Calculated properties

Task: estimate the r²SCAN result for Ga₇NiBa₂ [P4̄m2].
Answer: reflectivity (450 nm) 54 %, reflectivity (550 nm) 56 %, reflectivity (633 nm) 59 % and reflectivity (650 nm) 60 %

Task: estimate the HSE06 result for TaRhBa₂O₆ [P6₃/mmc].
Answer: theoretical direct gap Eg^dir 3.76 eV, theoretical fundamental gap including spin–orbit effects 3.54 eV and theoretical direct band gap with SOC 3.70 eV

Q: What does r2SCAN+rVV10 give for Tl3NpSb3S8 [R-3m]?
A: The separation of the two highest valence bands in the VBM spin channel is 0.08 eV.

Q: What does r²SCAN give for Zn₄Ag₂Ti [Cmmm]?
A: The reflectivity (450 nm) is 68 %, the reflectivity (550 nm) is 62 %, the reflectivity (633 nm) is 66 % and the reflectivity (650 nm) is 66 %.

Q: What does r2SCAN+rVV10 give for ordered Ta₀.₂₅Nb₀.₇₅Se₂ [Pm]?
A: The Ta 5d electron count per atom (filled states) is 3.8, the Nb 4d electron count per atom (filled states) is 4.1, the Se 4p electron count per atom (filled states) is 4.3 and the occupied Se 4p band centre relative to the VBM is -2.79 eV.

Q: What does r²SCAN give for Co₃CaGe₂ [P6/mmm]?
A: The magnetic moment is 0.00 μB/atom.

Q: What does r²SCAN give for WCs₄F₁₀ [I4]?
A: The electron DOS effective mass is 24 m_0, the electron effective density of states (Nc) at 300 K is 2.9e+21 cm⁻³, the energy separation to the next conduction band is 2.31 eV, the mdh* is 29 m_0, the effective DOS Nv (T = 300 K) is 4e+21 cm⁻³ and the energy offset between the first and second valence bands is 0.00 eV.

Q: What does r2SCAN+rVV10 give for ZrMgSb₂ [Imm2]?
A: The L* is 75, the color coordinate a* is -2, the yellowness (b*) is 2 and the C*ab is 3.